First-principles data

The (110) surface of Cd2OSe (Cmc21) (10.8 Å film) was studied in HSEsol (remark: doubtful: the cells may differ in a second way, such as a distortion that only some of them made, so their differences needn't come from the stated change), where its calculated lowest direct bandgap equals 1.537 eV.